transition-state theory on optB88-vdW//r2SCAN+rVV10 predicts that the reaction Ru(EtCp)2 → C14H17Ru* + H* (by C-H scission, on the surface's metal atoms; Ru(EtCp)2 = bis(ethylcyclopentadienyl)ruthenium) at a full inhibitor layer of diethyl disulfide (bound by Et2S2 → 2 C2H5S*; 2.8 per nm²), less one molecule per cell, on clean TiN(100) (10 Pa gas pressure, 1.78 nm² cell) (remark: not checked against measurements; with estimated vibrations) has an Arrhenius activation energy referenced to the adsorbed state at 250 °C of 1.95 eV, a log10 of the first-order rate constant for reaction of the adsorbed species, in s⁻¹, at 250 °C of -5.3 and a log10 γ (γ = reaction probability per collision) at 250 °C of -15.2. r2SCAN+rVV10 predicts that the reaction [C6H5O]* + MoCl5 → Cl* + [C6H5O]MoCl4 at a full inhibitor layer of phenol (bound by phenol + OH* → C6H5O* + H2O; 4.1 per nm²), less one molecule per cell, on amorphous SiO2 with 4.1 OH per nm² (1.45 nm² cell) (remark: not checked against measurements; an unconfirmed saddle; one patch of a glass that a learned potential made; the slab has a lower form) has a ΔE‡ relative to the separated reactants of 0.73 eV and a barrier height measured from the adsorbed state of 1.47 eV. transition-state theory on r2SCAN+rVV10 gives HfCl4 adsorbed on a full inhibitor layer of 1,2-ethanedithiol (bound by ethanedithiol + OH* → C2H5S2* + H2O; 3.3 per nm²) on a-HfO2 with a surface OH coverage of 6.7 per nm² (10 Pa gas pressure, 1.19 nm² cell) (remark: not checked against measurements; one patch of a glass that a learned potential made; with estimated vibrations) a log10 of the fractional coverage of physisorbed or chemisorbed intact molecules in equilibrium with the gas at 250 °C, not counting reactions of -3.2. r2SCAN+rVV10 gives tetrakis(dimethylamido)hafnium adsorbed on a full inhibitor layer of aniline (bound by aniline → C6H6N* + ½ H2; 3.5 per nm²), less one molecule per cell, on (2×1)-O/W(110) with 1/2 ML of O at 3-fold sites (A = 1.70 nm² per cell) a d_min(H_molecule–W_surface) of 2.92 angstrom, a precursor Hf height above the top non-hydrogen atom of the undisturbed layer of 1.2 angstrom and a Bader charge of the adsorbate of 0.04 e. r2SCAN+rVV10 gives the reaction Ru(acac)3 → C15H20O6Ru* + H* (by C-H scission; Ru(acac)3 = tris(acetylacetonato)ruthenium) at a full inhibitor layer of acetic acid (bound by AcOH → C2H3O2* + ½ H2; 7.6 per nm²), less one molecule per cell, on bare Ru(0001) (1.57 nm² cell) (remark: not checked against measurements) a ΔE‡ relative to the separated reactants of 0.27 eV, a barrier height measured from the adsorbed state of 1.39 eV, an inhibitor-induced shift in transition-state energy (inhibited minus uninhibited surface, each at its best site) of 3.89 eV and a reaction energy from the separated reactants to the adsorbed products of -0.28 eV.